Computed values

pair of neutral Cl and Ru atoms in vacuum, lowest electronic state found, relative to the separate atoms by scalar-relativistic r2SCAN (remark: not checked against measurements) → two-body interaction energy at 0.25 Å separation 8045.6 eV, two-body interaction energy at 0.3 Å separation 5322.0 eV, two-body interaction energy at 0.35 Å separation 3704.3 eV, two-body interaction energy at 0.4 Å separation 2584.9 eV, two-body interaction energy at 0.45 Å separation 1845.7 eV, two-body interaction energy at 0.5 Å separation 1356.1 eV
NH$_{2}$- and H-passivated Si(100)-(2×1) with one of each on every dimer and the NH$_{2}$ groups lined up on a single side of the row, reaction aniline → NHPh* + H* (by N-H scission, opening one of the surface's Si-Si bonds), 1.18 nm² cell, gas at 10 Pa by transition-state theory on rev-vdW-DF2//r2SCAN+rVV10 (remark: this method missed its lab check on sticking probabilities; the saddle covers only part of the step) → Arrhenius activation energy E$_{a}$ with the adsorbed state as initial state, T = 250 °C 1.14 eV, log10[k(250 °C)/s⁻¹] for the adsorbed precursor state reacting 0.2, common logarithm of the rate coefficient for the reverse process (per second) at 250 °C 0.7, log10 of forward reaction events per site per second at 250 °C, disregarding the reverse reaction -7.3
amorphous SiO$_{2}$ with 4.1×10¹⁴ OH/cm², reaction [C2H2N3]* + Mo(CO)6 → [C2H2N3]Mo(CO)5* + CO at a full inhibitor layer of 1,2,4-triazole (bound by triazole + OH* → C2H2N3* + H2O; 3.4 per nm²), 1.45 nm² cell, gas at 10 Pa by transition-state theory on r2SCAN+rVV10 (remark: not checked against measurements; an unconfirmed saddle; one patch of a glass that a learned potential made; the slab has a lower form; with estimated vibrations) → Arrhenius activation energy E$_{a}$ with the adsorbed state as initial state, T = 250 °C 1.39 eV, log10 of the frequency factor for reaction of the adsorbed molecule in s⁻¹ at 250 °C 13.0, log10[k(250 °C)/s⁻¹] for the adsorbed precursor state reacting -0.4, common logarithm of the rate coefficient for the reverse process (per second) at 250 °C 5.0, log10 of the reaction probability at 250 °C -12.0
an isolated pair of neutral Mo and Hg atoms, lowest electronic state found by scalar-relativistic r2SCAN → ΔE from the lowest to the next-lowest electronic configuration found at R = 1.5 Å 0.29 eV, ΔE from the lowest to the next-lowest electronic configuration found at R = 1.6 Å 0.23 eV, ΔE from the lowest to the next-lowest electronic configuration found at R = 1.8 Å 0.03 eV, ΔE from the lowest to the next-lowest electronic configuration found at R = 2 Å 0.59 eV
cubic diamond (C), substitutional vanadium atom, charge +1, V relaxed off the site, no free-carrier scattering, 1e20 defects/cm³ by r2SCAN + T-matrix and Boltzmann transport (remark: this method missed its lab check on dopants that give free carriers) → lattice thermal conductivity at 300 K with a boundary scattering length of 20 nm 58.9 W/m-K, lattice thermal conductivity at 300 K with a boundary scattering length of 100 nm 145 W/m-K, lattice thermal conductivity at 300 K with a boundary scattering length of 1000 nm 269 W/m-K
gaseous GeMeI3, name: triiodo(methyl)germane by binary-encounter-Bethe (BEB) theory on Hartree-Fock orbitals with an ωB97M-V threshold (remark: not checked against measurements) → Maxwellian electron-impact ionization rate coefficient at T$_{e}$ = 2 eV 9.6e-16 m³/s, Maxwellian electron-impact ionization rate coefficient at T$_{e}$ = 3 eV 7.2e-15 m³/s, Maxwellian electron-impact ionization rate coefficient at T$_{e}$ = 5 eV 4.1e-14 m³/s, Maxwellian electron-impact ionization rate coefficient at T$_{e}$ = 10 eV 1.8e-13 m³/s
Si$_{28}$B$_{6}$P$_{4}$O$_{75}$ glass (a borophosphosilicate with Si, B and P in the atomic proportions 14:3:2), reaction Si-O + H2 → Si-H + H-O of one molecule with one Si-O bond, at one 1.62 Å bond picked as typical, with the attacked Si bonded to 4 O, and the leaving O to 2 Si at an angle of 143° to the bond by rev-vdW-DF2 on r2SCAN+rVV10 geometries (remark: the same calculation in r2SCAN+rVV10 missed its lab check on reaction energies; the glass is a bond-switching model) → net reaction energy E$_{rxn}$ (reference: molecule in vacuum and empty glass matrix, negative values favorable) 1.18 eV
SiH$_{3}$CH$_{2}$CHCH$_{2}$ adsorbate on the Ni/Si-terminated NiSi(111) facet by rev-vdW-DF2 (remark: this method missed its lab check on binding energies; some starts fell apart, so it may be short-lived) → harmonic-oscillator adsorption free energy at 10 Pa, 200 °C -0.30 eV, harmonic-oscillator adsorption free energy at 10 Pa, 300 °C -0.01 eV, harmonic-oscillator adsorption free energy at 10 Pa, 400 °C 0.27 eV
methyl-terminated OSG (SiCOH) with Me/Si ≈ 0.67 (Si$_{27}$C$_{18}$O$_{45}$H$_{54}$ cell), reaction Si-O + HCl → Si-Cl + H-O of one molecule with one Si-O bond, at one 1.63 Å bond picked for a low transition state, with the attacked Si bonded to 3 O and 1 C, and the leaving O to 2 Si at an angle of 140° to the bond by PBE0-D3(BJ) on r2SCAN+rVV10 geometries (remark: barely checked against measurements; the glass is a bond-switching model; probably about 0.2 eV too low, to judge by coupled cluster on molecules) → transition-state energy relative to the gas-phase molecule and pristine glass 0.84 eV, reaction barrier measured from the molecule's most stable state beside the bond 1.20 eV
single Ti atom on freestanding 1H-MoS$_{2}$ monolayer with one S vacancy in the top S layer, where it lands from below by r2SCAN+rVV10 (remark: this method missed its lab check) → z coordinate relative to the sheet's mid-plane -3.01 Å
interstitial N at the Σ3 (111)[1-10] symmetric tilt grain boundary in fluorite NiSi2, one solute atom per 0.88 nm² by PBEsol (remark: not checked against measurements) → segregation energy at the most stable site, relative to an interstitial site in bulk NiSi$_{2}$ (negative = favourable) -0.76 eV
the gas-phase reaction Al(CH3CH(CH2)CH3)2(MeCp) → AlH(CH3CH(CH2)CH3)(MeCp) + CH3C(CH2)CH3 by transition-state theory on CCSD(T)//PBE0-D3(BJ) with Lindemann falloff (remark: the same calculation in ωB97M-V missed its lab check on main-group rates) → log10 of the rate constant in s⁻¹ at 300 °C in 100 Pa of N$_{2}$ -0.2
bare (010) surface of β-Ga$_{2}$O$_{3}$, ligand transfer O* + SOCl2 → O-SOCl* + Cl*, which hands Cl to a top Ga atom (originally bonded to 3 O), 1.37 nm² cell by RPBE//r2SCAN+rVV10 (remark: not checked against measurements; a barrierless path may exist; the surface is metastable, as it has a lower form) → forward activation barrier starting from the adsorbed reactant 0.03 eV, relative energy of the transition state, with the separated reactants as zero -0.08 eV, reverse barrier 1.38 eV
monoclinic HfO$_{2}$ (No. 14), Br atom occupying an O lattice site, on the O site with 3 Hf neighbours at a mean 2.08 Å, net spin 1 μB at charge 0 and 0 μB at charge -1 by HISS (remark: such barriers missed their lab check, and real ones can be far lower) → classical electron capture barrier at charge 0 from the configuration coordinate diagram 0.06 eV, Marcus activation energy for electron capture by the defect in charge state 0 0.07 eV
reaction CHCHCHO* + O* → CCHCHO* + OH* on the Cu(111) surface by rev-vdW-DF2 (remark: this method missed its lab check) → E$_{a}$ relative to separately adsorbed reactants 0.95 eV
the gas-phase reaction SiH3Me + NH3 → SiH2Me(NH2) + H2 by ωB97M(2)//PBE0-D3(BJ) → ΔH(298 K) of reaction -36.3 kJ/mol
a-InGaZnO$_{4}$ with OH coverage of 6.9 nm⁻², surface O atom (bonded to H and Ga, and to Ga of the adsorbate; donating an H bond to O; level with the adsorbate-free surface's top heavy atom) beside intact adsorbed GaMe3, coverage 0.86 per nm² by HSE06 ΔSCF on r2SCAN+rVV10 geometries (remark: its lab check passed, but had no case like this; one small patch, and a learned potential made the glass; the surface is metastable, as it has a lower form; at best metastable, as a reacted form is lower) → O 1s BE (vs. E$_{vac}$ of the adsorbate-free surface, one-point calibration to experiment) 536.82 eV, XPS chemical shift of O 1s from the substrate component 2.29 eV
amorphous phase of Si$_{2}$N$_{2}$O, one Kr atom by r2SCAN on r2SCAN+rVV10 geometries (remark: not checked against measurements; a learned potential made the glass) → permeation energy barrier ΔE$_{perm}$ (top of the easiest pathway through the glass, with the free gas as zero), median value for 5 cells 6.80 eV
the gas-phase reaction Al(CH3CH(CH2)CH3)2I → Al(CH3CH(CH2)CH3)(CH3)I + CH3CHCH2 by rev-vdW-DF2//PBE0-D3(BJ) (remark: the same calculation in ωB97M-V missed its lab check on main-group barriers) → activation enthalpy of an individual reaction step at 298 K 129.6 kJ/mol
decomposition of surface-bound MoOCl to surface-bound MoO and chlorine adatom on Mo(111) by rev-vdW-DF2 (remark: this method puts whole depositions too far uphill) → ΔE$_{r}$ (each adsorbed species calculated separately) 0.07 eV
the reactant complex of the gas-phase ligand exchange IrF6 + AlH3 → IrHF5 + AlH2F, quartet by ωB97X-D3(BJ) (remark: a structure keeps a stray imaginary mode) → S − ΣS(free reactants) at 298 K, 1 bar -117.7 J/(mol K), length of the additional F-Al bond between the two reactants 1.87 Å, F-Al Mayer bond order (extra bond between the reactants) 0.57, Hirshfeld partial charge summed over the first reactant's atoms -0.18 e, spin density summed over the first reactant's atoms 2.03
clean Si(001)-2x1 with its in-plane lattice constant changed by +1.5%, reaction Sb (second layer) + Si (top layer) → Sb (top layer) + Si (second layer) (direct exchange between the top two layers; the two bonded atoms swap places directly, with no adatom or vacancy to help), 2.44 nm² cell by transition-state theory on r2SCAN+rVV10 (remark: not checked against measurements; a bare dimer is flat rather than buckled in some state; its electronic state is in doubt; on this stretched face a flat dimer may be lower) → log10 of the rate coefficient for crossing the barrier, in s⁻¹, at 400 °C 5.7, log10 of the rate coefficient for crossing the barrier, in s⁻¹, at 600 °C 7.5, log10 of the rate coefficient for crossing the barrier, in s⁻¹, at 800 °C 8.6, log10 of the rate coefficient for crossing the barrier, in s⁻¹, at 1000 °C 9.3
T-phase (P42/nmc) Hf$_{0.5}$Zr$_{0.5}$O$_{2}$ (112) film with 8 layers of metal ions and vacuum on both sides, indexed on a 3.6 × 3.6 × 5.2 Å cell, Hf and Zr in alternate planes, with 4 H2O taken up on each face per 37 Å² cell by one-shot HSE06 on r2SCAN+rVV10 orbitals and geometries (remark: not checked against measurements; it may have no barrier to the lower form; sensitive to the arrangement of H; only metastable; the k-mesh can miss a band edge) → energy from the valence band maximum to the vacuum level (average of both surfaces) 7.03 eV, EA (average of both surfaces) 0.85 eV, theoretical E$_{gap}$ (counting any surface states) 6.2 eV
unsupported 10-cation-layer slab model of the rutile (P42/mnm) TiO$_{2}$ (001) surface, 2×2 cell, with 4 × (O replaced by NH) on each face per 84 Å² cell by r2SCAN+rVV10 (remark: not checked against measurements) → average surface M–O_3c bond length 2.01 Å, mean QTAIM charge of surface O with 3 nearest-neighbour cations -1.23 e